DFT results

Li₂TlI₂Cl (I4̄2m, #121) | r²SCAN (remark: doubtful: the cell and its end members may not have kept one structure) | energy of mixing from Li2TlI3 and Li2TlCl3 in the P-4m2 structure: 28.18 meV/atom